DFT results

| Compound | Case | Functional | Remark | Result |
|---|---|---|---|---|
| a-In–Ga–Zn–O with cation ratio In:Ga:Zn = 1:3:2 | Zn atom (with a share of the trapped electrons; neighbours O at 1.94 and 1.98 Å; nearest metal Ga at 2.43 Å; 1.22 Å from the defect) at an O vacancy with one H 3.9 Å away (charge -1; as H on metal; the missing O was bonded to 2 Ga and 1 Zn; the metals nearest to the vacant site are Zn at 1.2 Å, Ga at 1.8 Å, Ga at 2.2 Å, Zn at 3.1 Å and Zn at 3.6 Å) | HSE06 ΔSCF on r²SCAN geometries | not checked against measurements; a learned potential made the glass; metals trap two of the electrons, and in HSE06 such forms are almost never as stable as charge +1; includes a lasting rearrangement of the glass; without the cell's charged background, about 0.2 eV higher per unit of positive charge | Zn 2p chemical shift in binding energy, referenced to the average of all Zn sites in the defect-free film 0.35 eV |
| In-Zn-O in the amorphous phase (In:Zn at. ratio 1:5) | metal atom (of those within 4 Å) whose 1s level changes most at interstitial H (charge +1) | r²SCAN ΔSCF | not checked against measurements; a learned potential made the glass; without the cell's charged background, about 0.2 eV higher per unit of positive charge; some sites include a lasting rearrangement of the glass | site-averaged Zn 2p CLS (25 Zn sites, site BE minus mean Zn BE in the defect-free film) 0.18 eV; minimum Zn 2p core-level binding-energy shift over 25 Zn sites (relative to the Zn mean in the defect-free film) -0.37 eV; Zn 2p core-level shift (CLS) from the mean Zn 2p BE of the defect-free film, maximum across the 25 sites that are Zn 0.85 eV; average Zn 2p binding energy shift of the 3 Zn atoms coordinated by 3 O, with respect to the Zn average in the defect-free film 0.60 eV; average Zn 2p binding energy shift of the 21 Zn atoms coordinated by 4 O, with respect to the Zn average in the defect-free film 0.13 eV |
| In-Zn-O in the amorphous phase (In:Zn at. ratio 1:2) | Zn atom (neighbours O at 1.92, 1.93 and 1.94 Å; H at 1.64 Å; nearest metal In at 2.92 Å; 1.64 Å from the defect) at an O vacancy holding one H (charge +1; as H on metal; the missing O was bonded to 2 In and 1 Zn; nearest metals Zn at 1.8 Å, In at 2.0 Å, In at 2.3 Å, In at 3.2 Å and Zn at 3.5 Å) | r²SCAN ΔSCF | not checked against measurements; a learned potential made the glass; without the cell's charged background, about 0.2 eV higher per unit of positive charge | Zn 2p chemical shift in binding energy, referenced to the average of all Zn sites in the defect-free film 0.29 eV |
| amorphous Ga-Zn oxide (Ga:Zn = 1:2) | Zn atom (neighbours O at 1.88, 1.92, 1.99 and 2.04 Å; nearest metal Zn at 2.94 Å; 2.89 Å from the defect) at an O vacancy (charge +2; the missing O was bonded to 1 Ga and 3 Zn; nearest metals Zn at 2.5 Å, Zn at 2.7 Å, Zn at 2.8 Å, Zn at 2.9 Å and Ga at 3.0 Å) | r²SCAN ΔSCF | not checked against measurements; a learned potential made the glass; includes a lasting rearrangement of the glass; without the cell's charged background, about 0.2 eV higher per unit of positive charge | Zn 2p chemical shift in binding energy, referenced to the average of all Zn sites in the defect-free film -1.01 eV |
| Ga-Zn-O in the amorphous phase (Ga:Zn at. ratio 2:1) | metal atom (of those within 4 Å) whose 1s level changes most at interstitial H (charge +1) | r²SCAN ΔSCF | not checked against measurements; a learned potential made the glass; without the cell's charged background, about 0.2 eV higher per unit of positive charge; some sites include a lasting rearrangement of the glass | minimum Zn 2p core-level binding-energy shift over 13 Zn sites (relative to the Zn mean in the defect-free film) -0.29 eV; Zn 2p core-level shift (CLS) from the mean Zn 2p BE of the defect-free film, maximum across the 13 sites that are Zn 0.78 eV |
| a-In–Ga–Zn–O with cation ratio In:Ga:Zn = 5:1:6 | Zn atom (neighbours O at 1.96, 2.03 and 2.03 Å; H at 1.68 Å; nearest metal Zn at 2.87 Å; 1.68 Å from the defect) at two interstitial H from a split H2 (charge 0; as one H on metal and a hydroxyl; the metals nearest to either H are Zn at 1.7 Å, Zn at 1.8 Å, In at 2.7 Å, Zn at 2.7 Å and Zn at 2.7 Å) | r²SCAN ΔSCF | not checked against measurements; a learned potential made the glass | Zn 2p chemical shift in binding energy, referenced to the average of all Zn sites in the defect-free film 0.23 eV |
| amorphous In-Ga-Zn oxide (In:Ga:Zn = 2:1:2) | Zn atom (neighbours O at 1.92, 1.95 and 2.08 Å; H at 1.62 Å; nearest metal In at 2.83 Å; 1.62 Å from the defect) at an O vacancy holding one H (charge -1; as H on metal; the missing O was bonded to 3 In and 1 Zn; nearest metals In at 1.8 Å, In at 2.2 Å, Zn at 2.2 Å, In at 2.3 Å and Zn at 3.7 Å) | r²SCAN ΔSCF | not checked against measurements; a learned potential made the glass; it may ionize in a larger cell; metals trap two of the electrons, and in HSE06 such forms are almost never as stable as charge +1; without the cell's charged background, about 0.2 eV higher per unit of positive charge | Zn 2p chemical shift in binding energy, referenced to the average of all Zn sites in the defect-free film 0.19 eV |
| a-In–Ga–Zn–O with cation ratio In:Ga:Zn = 1:2:1 | Zn atom (with a share of the trapped electrons; neighbours O at 2.06 and 2.06 Å; nearest metal Ga at 2.95 Å; 4.62 Å from the defect) at an O vacancy holding one H (charge -1; as H on metal; the missing O was bonded to 2 In, 1 Ga and 1 Zn; nearest metals Zn at 1.9 Å, In at 2.3 Å, In at 2.3 Å, Ga at 2.5 Å and In at 3.4 Å) | HSE06 ΔSCF on r²SCAN geometries | not checked against measurements; a learned potential made the glass; it may ionize in a larger cell; metals trap two of the electrons, and in HSE06 such forms are almost never as stable as charge +1; without the cell's charged background, about 0.2 eV higher per unit of positive charge | Zn 2p chemical shift in binding energy, referenced to the average of all Zn sites in the defect-free film -0.25 eV |
| Ga-Zn-O in the amorphous phase (Ga:Zn at. ratio 1:1) | Zn atom (neighbours O at 1.96, 2.01, 2.02 and 2.03 Å; nearest metal Zn at 2.80 Å; 1.61 Å from the defect) at an O vacancy (charge +2; the missing O was bonded to 2 Ga and 1 Zn; nearest metals Zn at 1.6 Å, Ga at 2.2 Å, Ga at 2.6 Å, Zn at 3.2 Å and Ga at 3.3 Å) | LAK ΔSCF on r²SCAN geometries | not checked against measurements; a learned potential made the glass; includes a lasting rearrangement of the glass; without the cell's charged background, about 0.2 eV higher per unit of positive charge | Zn 2p chemical shift in binding energy, referenced to the average of all Zn sites in the defect-free film 0.75 eV |
| amorphous InGaZnO4 of low density (5.53 g/cm³) | Zn atom (neighbours O at 1.87, 1.94, 2.09 and 2.10 Å; nearest metal Zn at 2.85 Å; 2.52 Å from the defect) at interstitial H (charge +1; as a hydroxyl; nearest metals Ga at 2.3 Å, Zn at 2.4 Å, Zn at 2.5 Å, Zn at 2.5 Å and Ga at 2.9 Å) | LAK ΔSCF on r²SCAN geometries | not checked against measurements; a learned potential made the glass; without the cell's charged background, about 0.2 eV higher per unit of positive charge | Zn 2p chemical shift in binding energy, referenced to the average of all Zn sites in the defect-free film 0.41 eV |
| In-Zn-O in the amorphous phase (In:Zn at. ratio 2:1) | Zn atom (with a share of the trapped electrons; neighbours O at 1.96, 1.98 and 2.07 Å; nearest metal In at 2.62 Å; 3.88 Å from the defect) at interstitial H (charge -1; as a hydroxyl; nearest metals Zn at 2.5 Å, In at 2.6 Å, In at 2.6 Å, Zn at 2.7 Å and In at 2.9 Å) | r²SCAN ΔSCF | not checked against measurements; a learned potential made the glass; it may ionize in a larger cell; metals trap two of the electrons, and in HSE06 such forms are almost never as stable as charge +1; includes a lasting rearrangement of the glass; without the cell's charged background, about 0.2 eV higher per unit of positive charge | Zn 2p chemical shift in binding energy, referenced to the average of all Zn sites in the defect-free film -0.16 eV |
| a-In–Ga–Zn–O with cation ratio In:Ga:Zn = 1:1:2 | Zn atom (with a share of the trapped electrons; neighbours O at 1.97 and 2.09 Å; nearest metal Ga at 2.42 Å; 1.5 Å from the defect) at an O vacancy with one H 3.4 Å away (charge -1; as H on metal; the missing O was bonded to 1 Ga and 3 Zn; the metals nearest to the vacant site are Zn at 1.5 Å, Ga at 1.6 Å, Zn at 2.8 Å, Zn at 3.3 Å and Zn at 3.4 Å) | HSE06 ΔSCF on r²SCAN geometries | not checked against measurements; a learned potential made the glass; metals trap two of the electrons, and in HSE06 such forms are almost never as stable as charge +1; without the cell's charged background, about 0.2 eV higher per unit of positive charge | Zn 2p chemical shift in binding energy, referenced to the average of all Zn sites in the defect-free film 0.62 eV |